* NaPb in I41/acd: r²SCAN shifted to the HSE06 gap long-wavelength refractive index 5.76, high-frequency dielectric constant 33.1, real part of the complex refractive index at 589 nm 2.34, zero-frequency electronic birefringence Δn(0) 0.541, 589 nm birefringence 0.334, direct absorption edge (α = 1 μm⁻¹) 0.58 eV
* Ti2FeNiIr2Ga2 in P-4m2: r2SCAN meta-GGA mean Bader atomic volume of titanium 9.0 Å^3, mean Bader atomic volume of iron 12.4 Å^3, mean Bader atomic volume of nickel 12.7 Å^3, mean Bader atomic volume of iridium 20.8 Å^3, mean Bader atomic volume of gallium 11.8 Å^3
* Ba2MnGaTe5 in Cmc21: r²SCAN+rVV10 number of electrons in occupied 5p states per Ba atom 6.0, normalized first moment of the occupied Ba 5p projected density of states about EF -13.05 eV, number of electrons in occupied 3d states per Mn atom 5.4, normalized first moment of the occupied Mn 3d projected density of states about EF -3.30 eV, number of electrons in occupied 4s states per Ga atom 1.2, normalized first moment of the occupied Ga 4s projected density of states about EF -6.84 eV
* Rb4La3NpSe8 in R-3m: r²SCAN+rVV10 VB effective density of states at 300 K 1.4e+20 cm⁻³, ΔE to next VB (same spin) 0.00 eV, absolute energy difference between the majority- and minority-spin VBMs 1.26 eV
* YSc2ZnN in P4/mmm: r2SCAN meta-GGA computed energy band gap 0.0 eV
* Ti2GaGe in P21/m: r2SCAN meta-GGA Re(ε) at 633 nm 3.4, imaginary part of the dielectric function at 633 nm 18
* BaUTe6 in P21/c: r²SCAN+rVV10 Vzz at the Ba nucleus 6.29 ×10²¹ V/m², electric field gradient asymmetry η at the barium nucleus 0.58, absolute value of eQV_zz/h at the barium nucleus 35.9 MHz, frequency of the uppermost Ba NQR line 18.9 MHz
* Sr5YSe6 in C2/m: r²SCAN+rVV10 Vzz at the Y nucleus 0.11 ×10²¹ V/m², electric field gradient asymmetry η at the yttrium nucleus 0.56
* Cs2NaScSb2 in Ibam: r²SCAN+rVV10 number of electrons in occupied 5p states per Sb atom 4.5, centre of gravity of the occupied Sb 5p states with respect to the top of the valence band -1.12 eV
* SmZn3 in Pnma: r2SCAN meta-GGA number of electrons in occupied 5d states per Sm atom 3.0, normalized first moment of the occupied Sm 5d projected density of states about EF -1.91 eV, number of electrons in occupied 3d states per Zn atom 10, normalized first moment of the occupied Zn 3d projected density of states about EF -7.26 eV
* Na5CrCl8 in Cmmm: HSE06 hybrid DFT computed energy band gap 4.2 eV
* C8H22I4N2Pb in P21/c: r²SCAN+rVV10 conduction-band mass along the layers 0.31 m_e, DOS effective mass md* of the conduction band 0.92 m_e, conduction band effective density of states Nc at 300 K 2.2e+19 cm⁻³, gap to the next-higher conduction band 0.27 eV, mh* 0.66 m_e, in-plane hole effective mass 0.44 m_e
* Ti2Co3Zn in P4/mmm: r2SCAN meta-GGA DOS at EF 0.58 per eV per atom
* C26H16CuN4O4 in P-1: HSE06 hybrid DFT computed energy band gap 3.4 eV
* SbBO3 in Cc, 121Sb Mössbauer spectrum: r²SCAN+rVV10 Sb Mössbauer isomer shift with respect to InSb -5.43 mm/s, eQV_zz(Sb) 13.66 mm/s, Vzz at the Sb nucleus -31.2 ×10²¹ V/m², electric field gradient asymmetry η at the antimony nucleus 0.07
* V6RuGe in Pm-3: r2SCAN meta-GGA E_f -0.3 eV/atom
* YRh2Ge in I4/mmm: r2SCAN meta-GGA first-neighbor distance r(Rh–Ge) 2.79 Å, first-neighbor distance r(Y–Rh) 2.79 Å
* Ba3SrSn2O6 in P-3m1: r²SCAN with spin–orbit coupling VB spin splitting 0.00 meV, valence-band spin-splitting coefficient α 0.00 eV Å, CB spin splitting 0.00 meV, CB spin-splitting coefficient α 0.00 eV Å
* Sr3Mg2Zn2 in Pbcm: r2SCAN meta-GGA E_f -0.1 eV/atom
* CsSnSbSe3 in P21/m: r²SCAN+rVV10 number of electrons in occupied 5p states per Cs atom 6.0, centre of gravity of the occupied Cs 5p states with respect to the top of the valence band -9.18 eV, number of electrons in occupied 5s states per Sn atom 1.6, centre of gravity of the occupied Sn 5s states with respect to the top of the valence band -6.37 eV, number of electrons in occupied 5p states per Sn atom 2.1, number of electrons in occupied 5s states per Sb atom 2.0
* LaYAg4 in Cmmm: r2SCAN meta-GGA mean Bader atomic volume of lanthanum 21.9 Å^3, mean Bader atomic volume of yttrium 16.6 Å^3, mean Bader atomic volume of silver 24.5 Å^3
* CaP5 in P21/m: r2SCAN meta-GGA bare conduction-electron plasma energy Ep 2.14 eV, minimum unscreened plasma energy over polarizations 0.93 eV, lowest bulk plasmon energy 0.72 eV, interband absorption onset energy 0.69 eV, width Δ(ħω) of the transparency band above the plasmon 0.00 eV, solar-weighted absorptance of an optically thick sample 68 %
* GaS in P-6m2: r²SCAN+rVV10 first-neighbor distance r(Ga–S) 2.33 Å
* LiMnInF6 in P42nm: r²SCAN+U in-plane electron effective mass m*ab 0.59 m_e, electron effective mass along the c axis 0.56 m_e
* La2Co2Br in P-6m2: r2SCAN meta-GGA magnetic moment per atom 0.5 μB per atom
* YbV(AsO4)2 in C2/m: r²SCAN+U absolute value of eQV_zz/h at the arsenic nucleus 36.0 MHz, frequency of the uppermost As NQR line 18.0 MHz
* TlCuAsO4 in C2/c: r²SCAN+U largest magnetic moment from the spin density integrated over an atomic sphere 0.69 μ_B, min E(other magnetic orders) − min E(altermagnetic orders) 0.0 meV per magnetic atom
* Sc6Rh5In in Immm: r2SCAN meta-GGA C_abs/V of a small sphere in water (400–700 nm) 22 μm²/μm³, C_abs/V of a small sphere in water (700–1350 nm) 6.5 μm²/μm³
* Zr4Nb2C3Sb3 in C2/c: r2SCAN meta-GGA average net Bader charge per Zr atom 1.66 e, average net Bader charge per Nb atom 1.31 e, average net Bader charge per C atom -2.07 e, average net Bader charge per Sb atom -1.01 e
* CoRu3 in P-6m2: r2SCAN meta-GGA E_f 0.1 eV/atom
* Co2ZrGe4O12 in P4/nbm: r²SCAN+U average net Bader charge per Co atom 1.46 e, average net Bader charge per Zr atom 2.76 e, average net Bader charge per Ge atom 2.50 e, average net Bader charge per O atom -1.31 e
* BaPt2SnBi in P21/m: r²SCAN+rVV10 DOS at EF 0.45 per eV per atom